First-principles data

Q: What does MACE-MPA-0 (machine-learned potential) give for O3 Ru1 Ti1 [R3c]?
A: The lowest Γ-point phonon frequency excluding acoustic modes (imaginary reported as negative) is -97.56 cm^-1.

Q: What does r2SCAN+D4 give for Cs1 Cu1 Se2 Zn1 [Cmme]?
A: The formation energy from the elements is -0.83 eV per atom.

Task: estimate the PET-OMAD-S (machine-learned potential) result for Ca4Cu8GaGeAs6 [I-42m].
Answer: lowest Γ-point phonon frequency excluding acoustic modes (imaginary reported as negative) 47.66 cm^-1

Task: estimate the hybrid DFT (HSE06) result for Hf1 Pd4 Sc1 Si2 [Amm2].
Answer: formation energy from the elements -1.02 eV per atom

Task: estimate the DFT (PBEsol) result for Al6 Co1 Cr4 Fe1 [Amm2] (remark: not the ground state).
Answer: density of states N(E) averaged over approximately EF ± 0.4 eV 0.619 states/eV per atom, spin polarisation near the Fermi level -26.46 % and largest atomic spin magnetic moment 2.467 μB

Q: What does DFT (r2SCAN) give for O5 Ta4 [I4/m]?
A: The density is 13.48 g/cc, the mean distance to the closest neighbouring atom is 2.141 Å, the unit-cell edge length a is 6.826 Å, the c-axis length is 4.248 Å and the mean first-shell distance ⟨R⟩ for the O site is 2.199 Å.

Task: estimate the WC result for C4 Si1 Ti2 V1 [P3m1].
Answer: density of states N(E) averaged over approximately EF ± 0.2 eV 0.452 states/eV per atom

Task: estimate the DFT (r2SCAN) result for Hf1 O2 Ti1 Zr2 [P1] (P = 1.5 GPa).
Answer: density of states N(E) averaged over approximately EF ± 0.4 eV 0.322 states/eV per atom

Task: estimate the hybrid DFT (HSE06) result for Au2 Pb1 Sn3 Sr3 [P-1] (ordering with P1 symmetry, 0% of pairs unlike).
Answer: calculated bandgap energy 0.00 eV

Task: estimate the HSE06+BSE result for Na3BrI2 [Cm] (Imm2 order).
Answer: BSE refractive index at 589 nm 1.877

Q: What does vdW-DF-cx give for Co4 Fe2 Ge1 Si3 [Pmm2] (+2% [001] uniaxial strain)?
A: The density of states N(E) averaged over approximately EF ± 0.2 eV is 0.775 states/eV per atom, the spin polarisation near the Fermi level is -27.82 % and the largest atomic spin magnetic moment is 1.982 μB.

Q: What does AM05 give for Ag1 Cu1 Si1 Te4 Zn1 [I-4] (remark: without LO-TO splitting)?
A: The highest Γ-point phonon frequency is 341 cm^-1.